Al-substituted Pbca Hf$_{0.5}$Zr$_{0.5}$O$_{2}$ (antipolar orthorhombic), Al/(all cations) = 12.5%, compensating O vacancy site fraction = 3.12% (lattice-matched to the polar phase's (001) plane under +2% biaxial strain, own minimum-energy orientation, cation disorder from a single Hf$_{14}$Zr$_{14}$Al$_{4}$O$_{62}$ SQS) was studied in DFT (PBEsol) (remark: not checked against measurements), where its minimum pseudocubic lattice parameter equals 4.890 Å, its intermediate pseudocubic lattice constant equals 5.095 Å and its length of the longest pseudocubic cell edge equals 5.322 Å.

non-polar orthorhombic (Pbcn) HfO2 with Sr on 6.25% of the cation sites and compensating vacancies on 3.12% of the O sites, with the dopants filling adjacent cation planes in turn, normal to the polar phase's c axis (Hf$_{30}$Sr$_{2}$O$_{62}$ periodic cell, no epitaxial constraint, relaxed lattice) was studied in r²SCAN+rVV10 (remark: not checked against measurements), where its minimum pseudocubic lattice parameter equals 4.942 Å, its intermediate pseudocubic lattice constant equals 5.219 Å and its length of the longest pseudocubic cell edge equals 5.661 Å.

antipolar orthorhombic (Pbca) HfO2 with La on 6.25% of the cation sites, compensating vacancies on 1.56% of the O sites and uncompensated vacancies on 3.12% of the O sites (stress-free, one quasi-random Hf30La2O61 cell) was studied in DFT-LDA (remark: not checked against measurements), where its minimum pseudocubic lattice parameter equals 4.962 Å, its intermediate pseudocubic lattice constant equals 5.027 Å and its length of the longest pseudocubic cell edge equals 5.200 Å.

polar Pca2₁ Hf$_{0.5}$Zr$_{0.5}$O$_{2}$ containing Ba on 3.12% of cation sites together with compensating O-site vacancies on 1.56% of O sites (lattice-matched to the polar phase's (001) plane under +1% biaxial strain, own minimum-energy orientation, cation disorder from a single Zr$_{16}$Hf$_{15}$BaO$_{63}$ SQS) was studied in DFT-LDA (remark: not checked against measurements), where its minimum pseudocubic lattice parameter equals 4.975 Å, its intermediate pseudocubic lattice constant equals 5.049 Å and its length of the longest pseudocubic cell edge equals 5.269 Å.

Within DFT-LDA, Y/Nb co-substituted Pca2₁ ZrO$_{2}$ (Y on 6.25% of cation sites, Nb on 6.25% of cation sites) (lattice-matched to the polar phase's (001) plane under +2% biaxial strain, own minimum-energy orientation, cation disorder from a single Zr$_{28}$Y$_{2}$Nb$_{2}$O$_{64}$ SQS) (remark: not checked against measurements) is found to have a minimum pseudocubic lattice parameter of 4.954 Å, an intermediate pseudocubic lattice constant of 5.124 Å and a length of the longest pseudocubic cell edge of 5.321 Å.

Within DFT-LDA, tetragonal (P42/nmc) HfO2 with Mg on 6.25% of the cation sites and W on 6.25% of the cation sites (stress-free, one quasi-random Hf28Mg2W2O64 cell) (remark: not checked against measurements; the tetragonal cell is distorted, and is tetragonal only on average) is found to have a minimum pseudocubic lattice parameter of 4.999 Å, an intermediate pseudocubic lattice constant of 5.008 Å and a length of the longest pseudocubic cell edge of 5.134 Å.

Gd-substituted m-phase Hf$_{0.75}$Zr$_{0.25}$O$_{2}$ (P21/c) with a Gd cation fraction of 12.5% and a compensating O-vacancy fraction of 3.12% (zero stress, one Hf$_{21}$Zr$_{7}$Gd$_{4}$O$_{62}$ special quasirandom structure (SQS)) was studied in r²SCAN+rVV10 (remark: not checked against measurements), where its minimum pseudocubic lattice parameter equals 5.157 Å, its intermediate pseudocubic lattice constant equals 5.218 Å and its length of the longest pseudocubic cell edge equals 5.310 Å.

oxygen-deficient antipolar Pbca ZrO$_{2}$ with cation fractions of 6.25% La and 6.25% Sc compensated by vacancies at 3.12% of the oxygen positions (zero stress, one Zr$_{28}$La$_{2}$Sc$_{2}$O$_{62}$ special quasirandom structure (SQS)) was studied in DFT (PBEsol) (remark: not checked against measurements), where its minimum pseudocubic lattice parameter equals 5.041 Å, its intermediate pseudocubic lattice constant equals 5.121 Å and its length of the longest pseudocubic cell edge equals 5.262 Å.

Within DFT (PBEsol), monoclinic HfO$_{2}$ (P21/c) alloyed with Al and V at 9.38% and 9.38% of the metal sites, respectively (zero stress, one Hf$_{26}$Al$_{3}$V$_{3}$O$_{64}$ special quasirandom structure (SQS)) (remark: not checked against measurements) is found to have a minimum pseudocubic lattice parameter of 5.056 Å, an intermediate pseudocubic lattice constant of 5.061 Å and a length of the longest pseudocubic cell edge of 5.307 Å.

Within DFT (PBEsol), polar orthorhombic (Pca21) Hf0.5Zr0.5O2 with Sr on 3.12% of the cation sites and compensating vacancies on 1.56% of the O sites (clamped to the polar phase's (001) plane at +3% biaxial strain, in its own lowest orientation, one quasi-random Zr16Hf15SrO63 cell) (remark: not checked against measurements) is found to have a minimum pseudocubic lattice parameter of 4.953 Å, an intermediate pseudocubic lattice constant of 5.191 Å and a length of the longest pseudocubic cell edge of 5.410 Å.

monoclinic (P21/c) HfO2 with Ca on 3.12% of the cation sites, compensating vacancies on 1.56% of the O sites and uncompensated vacancies on 3.12% of the O sites (stress-free, one quasi-random Hf31CaO61 cell) was studied in DFT-LDA (remark: not checked against measurements; a structure wasn't relaxed in its final electronic state), where its minimum pseudocubic lattice parameter equals 5.052 Å, its intermediate pseudocubic lattice constant equals 5.136 Å and its length of the longest pseudocubic cell edge equals 5.215 Å.

Within DFT (PBEsol), antipolar orthorhombic (Pbca) HfO2 with Y on 6.25% of the cation sites and compensating vacancies on 1.56% of the O sites (clamped to the polar phase's (111) plane at -2% biaxial strain, in its own lowest orientation, one quasi-random Hf30Y2O63 cell) (remark: not checked against measurements) is found to have a minimum pseudocubic lattice parameter of 4.994 Å, an intermediate pseudocubic lattice constant of 5.035 Å and a length of the longest pseudocubic cell edge of 5.183 Å.

antipolar orthorhombic (Pbca) ZrO2 with Al on 12.5% of the cation sites and compensating vacancies on 3.12% of the O sites, with the dopants clustered on neighbouring sites (Zr$_{28}$Al$_{4}$O$_{62}$ periodic cell, no epitaxial constraint, relaxed lattice) was studied in DFT-LDA (remark: not checked against measurements), where its minimum pseudocubic lattice parameter equals 4.942 Å, its intermediate pseudocubic lattice constant equals 4.964 Å and its length of the longest pseudocubic cell edge equals 5.173 Å.

Within DFT (PBEsol), tetragonal (P42/nmc) HfO2 with Na on 6.25% of the cation sites and compensating vacancies on 4.69% of the O sites (stress-free, one quasi-random Hf30Na2O61 cell) (remark: not checked against measurements; the tetragonal cell is distorted, and is tetragonal only on average) is found to have a minimum pseudocubic lattice parameter of 5.075 Å, an intermediate pseudocubic lattice constant of 5.085 Å and a length of the longest pseudocubic cell edge of 5.115 Å.

Within r²SCAN+rVV10, germanium and titanium co-doped Hf$_{0.5}$Zr$_{0.5}$O$_{2}$, antipolar orthorhombic phase (Pbca), at 6.25% and 6.25% of cation sites, respectively (zero stress, one Hf$_{14}$Zr$_{14}$Ge$_{2}$Ti$_{2}$O$_{64}$ special quasirandom structure (SQS)) (remark: not checked against measurements) is found to have a minimum pseudocubic lattice parameter of 4.973 Å, an intermediate pseudocubic lattice constant of 5.040 Å and a length of the longest pseudocubic cell edge of 5.200 Å.

Within DFT-LDA, lanthanum and tantalum co-doped HfO$_{2}$, antipolar orthorhombic phase (Pbca), at 6.25% and 6.25% of cation sites, respectively (lattice-matched to the polar phase's (001) plane under +2% biaxial strain, own minimum-energy orientation, cation disorder from a single Hf$_{28}$La$_{2}$Ta$_{2}$O$_{64}$ SQS) (remark: not checked against measurements) is found to have a minimum pseudocubic lattice parameter of 4.905 Å, an intermediate pseudocubic lattice constant of 5.117 Å and a length of the longest pseudocubic cell edge of 5.307 Å.

Nd-substituted m-phase ZrO$_{2}$ (P21/c) with a Nd cation fraction of 6.25% and a compensating O-vacancy fraction of 1.56% (lattice-matched to the polar phase's (001) plane under 0% biaxial strain, own minimum-energy orientation, cation disorder from a single Zr$_{30}$Nd$_{2}$O$_{63}$ SQS) was studied in r2SCAN meta-GGA (remark: not checked against measurements), where its minimum pseudocubic lattice parameter equals 5.096 Å, its intermediate pseudocubic lattice constant equals 5.311 Å and its length of the longest pseudocubic cell edge equals 5.330 Å.

monoclinic (P21/c) Hf0.5Zr0.5O2 with Tm on 6.25% of the cation sites and compensating vacancies on 1.56% of the O sites (stress-free, one quasi-random Hf15Zr15Tm2O63 cell) was studied in r2SCAN meta-GGA (remark: not checked against measurements), where its minimum pseudocubic lattice parameter equals 5.163 Å, its intermediate pseudocubic lattice constant equals 5.208 Å and its length of the longest pseudocubic cell edge equals 5.332 Å.

antipolar orthorhombic (Pbca) ZrO2 with Si on 3.12% of the cation sites and Ce on 3.12% of the cation sites (stress-free, one quasi-random Zr30SiCeO64 cell) was studied in r2SCAN meta-GGA (remark: not checked against measurements), where its minimum pseudocubic lattice parameter equals 5.048 Å, its intermediate pseudocubic lattice constant equals 5.111 Å and its length of the longest pseudocubic cell edge equals 5.261 Å.

Within DFT-LDA, charge-compensated La-doped tetragonal Hf$_{0.25}$Zr$_{0.75}$O$_{2}$ (P42/nmc) with La on 12.5% of cation sites and vacancies on 3.12% of O sites (zero stress, one Zr$_{21}$Hf$_{7}$La$_{4}$O$_{62}$ special quasirandom structure (SQS)) (remark: not checked against measurements; the tetragonal cell is distorted, and is tetragonal only on average) is found to have a minimum pseudocubic lattice parameter of 5.113 Å, an intermediate pseudocubic lattice constant of 5.120 Å and a length of the longest pseudocubic cell edge of 5.125 Å.

Within r²SCAN+rVV10, non-polar orthorhombic HfO$_{2}$ (space group Pbcn) doped with 6.25 cat.% Nd and charge-balanced by oxygen vacancies on 1.56% of oxygen sites (lattice-matched to the polar phase's (001) plane under -2% biaxial strain, own minimum-energy orientation, cation disorder from a single Hf$_{30}$Nd$_{2}$O$_{63}$ SQS) (remark: not checked against measurements) is found to have a minimum pseudocubic lattice parameter of 4.940 Å, an intermediate pseudocubic lattice constant of 5.153 Å and a length of the longest pseudocubic cell edge of 5.680 Å.

Within r2SCAN meta-GGA, t-phase HfO$_{2}$ (space group P42/nmc) with 6.25 cation% Y and 6.25 cation% P (zero stress, one Hf$_{28}$Y$_{2}$P$_{2}$O$_{64}$ special quasirandom structure (SQS)) (remark: not checked against measurements; the tetragonal cell is distorted, and is tetragonal only on average) is found to have a minimum pseudocubic lattice parameter of 5.073 Å, an intermediate pseudocubic lattice constant of 5.106 Å and a length of the longest pseudocubic cell edge of 5.191 Å.

Gd-substituted Pbca HfO$_{2}$ (antipolar orthorhombic), Gd/(all cations) = 6.25%, compensating O vacancy site fraction = 1.56% (lattice-matched to the polar phase's (001) plane under -3% biaxial strain, own minimum-energy orientation, cation disorder from a single Hf$_{30}$Gd$_{2}$O$_{63}$ SQS) was studied in DFT-LDA (remark: not checked against measurements), where its minimum pseudocubic lattice parameter equals 4.846 Å, its intermediate pseudocubic lattice constant equals 5.043 Å and its length of the longest pseudocubic cell edge equals 5.248 Å.

Within r2SCAN meta-GGA, Ho-substituted Pbca ZrO$_{2}$ (antipolar orthorhombic), Ho/(all cations) = 18.8%, compensating O vacancy site fraction = 4.69% (zero stress, one Zr$_{26}$Ho$_{6}$O$_{61}$ special quasirandom structure (SQS)) (remark: not checked against measurements; the antipolar phase is strongly distorted; a more distorted form of the stress-free antipolar phase is lower) is found to have a minimum pseudocubic lattice parameter of 5.112 Å, an intermediate pseudocubic lattice constant of 5.173 Å and a length of the longest pseudocubic cell edge of 5.269 Å.

Within DFT (PBEsol), t-phase Hf$_{0.5}$Zr$_{0.5}$O$_{2}$ (space group P42/nmc) with 9.38 cation% La and 9.38 cation% P (zero stress, one Hf$_{13}$Zr$_{13}$La$_{3}$P$_{3}$O$_{64}$ special quasirandom structure (SQS)) (remark: not checked against measurements; the tetragonal cell is distorted, and is tetragonal only on average) is found to have a minimum pseudocubic lattice parameter of 5.130 Å, an intermediate pseudocubic lattice constant of 5.147 Å and a length of the longest pseudocubic cell edge of 5.194 Å.

t-phase HfO$_{2}$ (space group P42/nmc) with 3.12 cation% Sr and 6.25 cation% Ta (zero stress, one Hf$_{29}$Ta$_{2}$SrO$_{64}$ special quasirandom structure (SQS)) was studied in r2SCAN meta-GGA (remark: not checked against measurements; the tetragonal cell is distorted, and is tetragonal only on average), where its minimum pseudocubic lattice parameter equals 5.097 Å, its intermediate pseudocubic lattice constant equals 5.099 Å and its length of the longest pseudocubic cell edge equals 5.160 Å.

monoclinic (P21/c) Hf0.75Zr0.25O2 with Ge on 6.25% of the cation sites (stress-free, one quasi-random Hf23Zr7Ge2O64 cell) was studied in r2SCAN meta-GGA (remark: not checked against measurements), where its minimum pseudocubic lattice parameter equals 5.109 Å, its intermediate pseudocubic lattice constant equals 5.134 Å and its length of the longest pseudocubic cell edge equals 5.336 Å.

scandium and vanadium co-doped ZrO$_{2}$, antipolar orthorhombic phase (Pbca), at 6.25% and 6.25% of cation sites, respectively (zero stress, one Zr$_{28}$Sc$_{2}$V$_{2}$O$_{64}$ special quasirandom structure (SQS)) was studied in DFT-LDA (remark: not checked against measurements), where its minimum pseudocubic lattice parameter equals 4.954 Å, its intermediate pseudocubic lattice constant equals 5.007 Å and its length of the longest pseudocubic cell edge equals 5.180 Å.

centrosymmetric orthorhombic (Pbcn) Hf$_{0.5}$Zr$_{0.5}$O$_{2}$ with Al dopants on 12.5% and Mo dopants on 6.25% of the metal sites (zero stress, one Hf$_{13}$Zr$_{13}$Al$_{4}$Mo$_{2}$O$_{64}$ special quasirandom structure (SQS)) was studied in r2SCAN meta-GGA (remark: not checked against measurements), where its minimum pseudocubic lattice parameter equals 4.878 Å, its intermediate pseudocubic lattice constant equals 5.145 Å and its length of the longest pseudocubic cell edge equals 5.665 Å.

Hf$_{0.5}$Zr$_{0.5}$O$_{2}$ in the polar orthorhombic (Pca2₁) phase with anion-site N (3.12%) and compensating vacancies on 1.56% of the O sites (lattice-matched to the polar phase's (001) plane under 0% biaxial strain, own minimum-energy orientation, cation disorder from a single Hf$_{16}$Zr$_{16}$O$_{61}$N$_{2}$ SQS) was studied in DFT-LDA (remark: not checked against measurements), where its minimum pseudocubic lattice parameter equals 4.999 Å, its intermediate pseudocubic lattice constant equals 5.032 Å and its length of the longest pseudocubic cell edge equals 5.194 Å.

Within r²SCAN+rVV10, La-substituted Pbca ZrO$_{2}$ (antipolar orthorhombic), La/(all cations) = 12.5%, compensating O vacancy site fraction = 3.12% (lattice-matched to the polar phase's (111) plane under -2% biaxial strain, own minimum-energy orientation, cation disorder from a single Zr$_{28}$La$_{4}$O$_{62}$ SQS) (remark: not checked against measurements) is found to have a minimum pseudocubic lattice parameter of 5.122 Å, an intermediate pseudocubic lattice constant of 5.145 Å and a length of the longest pseudocubic cell edge of 5.227 Å.

monoclinic (P21/c) ZrO2 with Y on 3.12% of the cation sites and Cl on 1.56% of the anion sites (stress-free, one quasi-random Zr31YO63Cl cell) was studied in DFT (PBEsol) (remark: not checked against measurements), where its minimum pseudocubic lattice parameter equals 5.144 Å, its intermediate pseudocubic lattice constant equals 5.249 Å and its length of the longest pseudocubic cell edge equals 5.278 Å.